Computed values

| formula | case | theory | remark | Gibbs energy change under standard-state conditions at 25 °C [kJ mol⁻¹] |
|---|---|---|---|---|
| aqueous conversion of [Ge(C6H4O7)(OH)2(H2O)]²⁻ (octahedral, singlet, ligand bound by 1 alcohol O and 2 carboxyl O) to [Ge(C6H5O7)(OH)3]²⁻ (octahedral, singlet, ligand bound by 1 alcohol O and 2 carboxyl O, protonated at carboxyl O) | balanced by liquid water; ligand, in any protonation state: citrate | r2SCAN-D4/SMD//B3LYP-D4 with no outer waters | not checked against measurements | -13.9 |
| the aqueous conversion of [Fe(C2H3O3)(H2O)4]²⁺ (octahedral, sextet, ligand bound by 1 alcohol O and 1 carboxyl O, protonated at carboxyl O) to [Fe(C2H4O3)(OH)(H2O)4]²⁺ (octahedral, sextet, ligand bound by 1 carboxyl O, protonated at alcohol O and carboxyl O) | balanced by liquid water; ligand, in any protonation state: glycolate | PBE0-D3(BJ)/SMD//B3LYP-D4 with no outer waters | not checked against measurements | 13.2 |
| aqueous conversion of [CuF(OH)(H2O)3] (square pyramidal, doublet) to [CuF(OH)(H2O)4] (octahedral, doublet) | reaction balanced with liquid water | ωB97M-V/SMD//B3LYP-D4 with no outer waters | not checked against measurements | 6.0 |
| aqueous conversion of [WO3(OH)]⁻ (tetrahedral, singlet) to [WO2(OH)3(H2O)]⁻ (octahedral, singlet) | reaction balanced with liquid water | LC-ωPBE-D3(BJ)/SMD//B3LYP-D4 with no outer waters | not checked against measurements | 34.2 |
| aqueous conversion of [SiO(C2H3NO2)(OH)2]²⁻ (tetrahedral, singlet, ligand bound by 1 O on N) to [Si(C2H3NO2)(OH)4]²⁻ (trigonal bipyramidal, singlet, ligand bound by 1 O on N) | balanced by liquid water; ligand, in any protonation state: acetohydroxamate | r2SCAN-D4/SMD//B3LYP-D4 with no outer waters | not checked against measurements | 6.2 |
| aqueous conversion of [Zn(C7H6N2)(OH)(H2O)2]⁺ (tetrahedral, singlet, ligand bound by 1 ring N, protonated at ring N) to [Zn(C7H5N2)(H2O)5]⁺ (octahedral, singlet, ligand bound by 1 ring N) | balanced by liquid water; ligand, in any protonation state: benzimidazole | PBE0-D3(BJ)/SMD//B3LYP-D4 with no outer waters | not checked against measurements | 26.6 |
| the aqueous conversion of [Ni(OH)2(H2O)4]⁺ (octahedral, doublet) to [NiO(H2O)5]⁺ (octahedral, quartet) | balanced by liquid water | ωB97M-V/SMD//B3LYP-D4 with no outer waters | not checked against measurements | -7.7 |
| aqueous conversion of [Ru(C2H5O7P2)(OH)(H2O)3]⁻ (octahedral, doublet, ligand bound by 2 phosphoryl O, protonated at alcohol O and phosphoryl O) to [Ru(C2H4O7P2)(H2O)4]⁻ (octahedral, doublet, ligand bound by 2 phosphoryl O, protonated at alcohol O) | balanced by liquid water; ligand, in any protonation state: 1-hydroxyethane-1,1-diphosphonate | PBE0-D3(BJ)/SMD//B3LYP-D4 with no outer waters | not checked against measurements | 10.5 |
| the aqueous conversion of [VO2(C3H4O4)(H2O)3]⁺ (distorted octahedral, singlet, ligand bound by 1 carboxyl O, protonated at carboxyl O ×2) to [VO(C3H4O4)(OH)2(H2O)]⁺ (octahedral, singlet, ligand bound by 2 carboxyl O, protonated at carboxyl O ×2) | balanced by liquid water; ligand, in any protonation state: malonate | r2SCAN-D4/SMD//B3LYP-D4 with no outer waters | not checked against measurements | -6.2 |
| aqueous conversion of [Mn(HPO4)(H2O)5] (octahedral, sextet, ligand bound by 1 phosphoryl O, protonated at phosphoryl O) to [Mn(HPO4)(H2O)4] (octahedral, sextet, ligand bound by 2 phosphoryl O, protonated at phosphoryl O) | balanced by liquid water; ligand, in any protonation state: phosphate | PBE0-D3(BJ)/SMD//B3LYP-D4 with no outer waters | not checked against measurements | 9.1 |
| aqueous conversion of [Zn(C2H8N2)(OH)(H2O)2]⁺ (distorted trigonal bipyramidal, singlet, ligand bound by 2 amine N) to [Zn(C2H8N2)(OH)(H2O)]⁺ (tetrahedral, singlet, ligand bound by 2 amine N) | balanced by liquid water; ligand, in any protonation state: ethylenediamine | r2SCAN-D4/SMD//B3LYP-D4 with no outer waters | not checked against measurements | -4.0 |
| aqueous conversion of [SbF2(OH)3]²⁻ (roughly square pyramidal, singlet) to [SbOF2(OH)]²⁻ (seesaw, singlet) | reaction balanced with liquid water | LC-ωPBE-D3(BJ)/SMD//B3LYP-D4 with no outer waters | not checked against measurements | 15.1 |
| the aqueous conversion of [Ti(C2H4NO2)(OH)3(H2O)] (octahedral, singlet, ligand bound by 1 O on N and 1 carbonyl O, protonated at amide N) to [Ti(C2H4NO2)(OH)3] (trigonal bipyramidal, singlet, ligand bound by 1 O on N and 1 carbonyl O, protonated at amide N) | balanced by liquid water; ligand, in any protonation state: acetohydroxamate | ωB97M-V/SMD//B3LYP-D4 with 12 explicit outer waters and a learned potential's vibrations | not checked against measurements; unsure by about 10 kJ/mol | 28.0 |
| aqueous conversion of [RuO2F3(H2O)]⁻ (distorted octahedral, triplet) to [RuO2F3]⁻ (trigonal bipyramidal, triplet) | reaction balanced with liquid water | r2SCAN-D4/SMD//B3LYP-D4 with no outer waters | not checked against measurements | -3.9 |
| the aqueous conversion of [Cu(C5H7O2)(OH)(H2O)2] (square pyramidal, doublet, ligand bound by 2 carbonyl O) to [Cu(C5H7O2)(OH)(H2O)] (square planar, doublet, ligand bound by 2 carbonyl O) | balanced by liquid water; ligand, in any protonation state: acetylacetonate | ωB97M-V/SMD//B3LYP-D4 with no outer waters | not checked against measurements | -3.4 |
| aqueous conversion of [Hg(C6H5N3)(OH)(H2O)2]⁺ (distorted seesaw, singlet, ligand bound by 1 ring N, protonated at ring N) to [Hg(C6H5N3)(OH)(H2O)]⁺ (T-shaped, singlet, ligand bound by 1 ring N, protonated at ring N) | balanced by liquid water; ligand, in any protonation state: benzotriazole | r2SCAN-D4/SMD//B3LYP-D4 with no outer waters | not checked against measurements | -2.6 |
| aqueous conversion of [Ca(C2H3O2)(H2O)6]⁺ (dodecahedral, singlet, ligand bound by 2 carboxyl O) to [Ca(C2H3O2)(H2O)5]⁺ (pentagonal bipyramidal, singlet, ligand bound by 2 carboxyl O) | balanced by liquid water; ligand, in any protonation state: acetate | ωB97M-V/SMD//B3LYP-D4 with no outer waters | not checked against measurements | -3.3 |
| the aqueous conversion of [In(C4H5NO4)(H2O)3]⁺ (octahedral, singlet, ligand bound by 1 amine N and 2 carboxyl O) to [In(C4H5NO4)(H2O)4]⁺ (capped trigonal prismatic, singlet, ligand bound by 1 amine N and 2 carboxyl O) | balanced by liquid water; ligand, in any protonation state: L-aspartate | LC-ωPBE-D3(BJ)/SMD//B3LYP-D4 with no outer waters | not checked against measurements | 20.4 |
| aqueous conversion of [Ga(C3H4N2)(OH)(H2O)4]²⁺ (octahedral, singlet, ligand bound by 1 ring N, protonated at ring N) to [Ga(C3H4N2)(OH)(H2O)3]²⁺ (trigonal bipyramidal, singlet, ligand bound by 1 ring N, protonated at ring N) | balanced by liquid water; ligand, in any protonation state: imidazole | PBE0-D3(BJ)/SMD//B3LYP-D4 with no outer waters | not checked against measurements | 7.5 |
| aqueous conversion of [Hf(HO2)2(OH)2(H2O)2] (distorted pentagonal bipyramidal, singlet, ligand bound by 2 O and 1 OH, protonated at O and coordinated O) to [Hf(HO2)(O2)(OH)(H2O)2] (pentagonal bipyramidal, singlet, ligand bound by 3 O and 1 OH, protonated at coordinated O) | balanced by liquid water; ligand, in any protonation state: peroxide | r2SCAN-D4/SMD//B3LYP-D4 with no outer waters | not checked against measurements | -12.7 |
| the aqueous conversion of [In(C4H4O6)(H2O)4]⁺ (octahedral, singlet, ligand bound by 1 alcohol O and 1 carboxyl O, protonated at alcohol O and carboxyl O) to [In(C4H4O6)(H2O)5]⁺ (capped trigonal prismatic, singlet, ligand bound by 1 alcohol OH and 1 carboxyl O, protonated at alcohol O and coordinated alcohol O) | balanced by liquid water; ligand, in any protonation state: L-tartrate | ωB97M-V/SMD//B3LYP-D4 with 12 explicit outer waters and a learned potential's vibrations | not checked against measurements; unsure by about 10 kJ/mol | 18.0 |
| aqueous conversion of [TeF4(H2O)] (square pyramidal, singlet) to [TeF4(H2O)2] (octahedral, singlet) | reaction balanced with liquid water | ωB97M-V/SMD//B3LYP-D4 with 12 explicit outer waters and a learned potential's vibrations | not checked against measurements; unsure by about 10 kJ/mol | 33.0 |
| aqueous conversion of [Cu(C5HF6O2)(H2O)2] (tetrahedral, singlet, ligand bound by 2 carbonyl O) to [Cu(C5HF6O2)(H2O)] (trigonal planar, singlet, ligand bound by 2 carbonyl O) | balanced by liquid water; ligand, in any protonation state: hexafluoroacetylacetonate | ωB97M-V/SMD//B3LYP-D4 with 12 explicit outer waters and a learned potential's vibrations | not checked against measurements; unsure by about 10 kJ/mol | 8.0 |
| aqueous conversion of [Mn(OH)(H2O)5]⁺ (octahedral, sextet) to [Mn(OH)(H2O)4]⁺ (trigonal bipyramidal, sextet) | reaction balanced with liquid water | r2SCAN-D4/SMD//B3LYP-D4 with no outer waters | not checked against measurements | 6.9 |
| aqueous conversion of [AgI(H2O)] (linear, singlet) to [AgI(H2O)2] (trigonal planar, singlet) | reaction balanced with liquid water | ωB97M-V/SMD//B3LYP-D4 with 12 explicit outer waters and a learned potential's vibrations | not checked against measurements; unsure by about 10 kJ/mol | 12.0 |
| aqueous conversion of [Hg(C2H8N2)(H2O)3]²⁺ (distorted square pyramidal, singlet, ligand bound by 2 amine N) to [Hg(C2H9N2)(OH)(H2O)]²⁺ (T-shaped, singlet, ligand bound by 1 amine N, protonated at amine N) | balanced by liquid water; ligand, in any protonation state: ethylenediamine | ωB97M-V/SMD//B3LYP-D4 with no outer waters | not checked against measurements | -8.5 |
| aqueous conversion of [RuO2F(OH)2]⁻ (trigonal bipyramidal, singlet) to [RuO2F(OH)2]⁻ (trigonal bipyramidal, triplet) | - | r2SCAN-D4/SMD//B3LYP-D4 with no outer waters | not checked against measurements; a closed shell was kept, though an open one is lower | -7.2 |
| the aqueous conversion of [Y(NH2OH)(H2O)7]³⁺ (square antiprismatic, singlet, ligand bound by 1 O on N, protonated at amine N) to [Y(NH2OH)(H2O)6]³⁺ (capped octahedral, singlet, ligand bound by 1 O on N, protonated at amine N) | balanced by liquid water; ligand, in any protonation state: hydroxylamine | r2SCAN-D4/SMD//B3LYP-D4 with no outer waters | not checked against measurements | 8.5 |
| aqueous conversion of C3H4O4 (singlet, protonated at carboxyl O ×2) to C3H4O4 (singlet, closed by a hydrogen bond from an acidic OH to another of its oxygens, protonated at carboxyl O ×2) | ligand, in any protonation state: malonate | PBE0-D3(BJ)/SMD//B3LYP-D4 with no outer waters | not checked against measurements | -7.9 |
| the aqueous conversion of [MnF2(H2O)4] (octahedral, sextet) to [MnF2(H2O)2] (tetrahedral, sextet) | balanced by liquid water | LC-ωPBE-D3(BJ)/SMD//B3LYP-D4 with no outer waters | not checked against measurements | -7.2 |
| aqueous conversion of [Ag(C2H4NO2)(H2O)2] (T-shaped, singlet, ligand bound by 1 amine N) to [Ag(C2H4NO2)(H2O)] (T-shaped, singlet, ligand bound by 1 amine N and 1 carboxyl O) | balanced by liquid water; ligand, in any protonation state: glycinate | ωB97M-V/SMD//B3LYP-D4 with 12 explicit outer waters and a learned potential's vibrations | not checked against measurements; unsure by about 10 kJ/mol | 2.0 |
| the aqueous conversion of [Hg(C2H5NO2)(OH)(H2O)]⁺ (seesaw, singlet, ligand bound by 1 amine N and 1 carboxyl O, protonated at carboxyl O) to [Hg(C2H5NO2)(OH)]⁺ (linear, singlet, ligand bound by 1 carboxyl O, protonated at amine N) | balanced by liquid water; ligand, in any protonation state: glycinate | ωB97M-V/SMD//B3LYP-D4 with 12 explicit outer waters and a learned potential's vibrations | not checked against measurements; unsure by about 10 kJ/mol | 21.0 |